First-principles data

[HSE06 hybrid DFT] cubic ZrOS: computed smallest direct band-gap energy E_g,dir = 4.24 eV, computed E_g^SOC = 3.47 eV
[r2SCAN meta-GGA] KTP-type KGeO(PO4): computed smallest direct band-gap energy E_g,dir = 4.42 eV
[DFT (PBEsol)] LaZnGa2AlP4O in #156: computed smallest direct band-gap energy E_g,dir = 1.28 eV
[HSE06 hybrid DFT] (NO)(B2F7) in #1: computed smallest direct band-gap energy E_g,dir = 5.02 eV